Computed values

r²SCAN on r²SCAN+rVV10 geometries predicts that a C atom (bonded to N and 3 C) of intact adsorbed Ta(NtBu)(NEt2)3 on bare Si(100) in the p(2×2) buckled-dimer reconstruction (surface concentration Γ = 0.42 nm⁻²) (remark: at best metastable, as a reacted form is lower) has a Bader effective charge of carbon in the ground state of 0.44 e, a Bader atomic charge q(C) in the core-hole final state, hole charge counted of -0.67 e and a Bader electrons gained by the adsorbate upon core-hole creation (overestimates the charge transfer) of 0.24.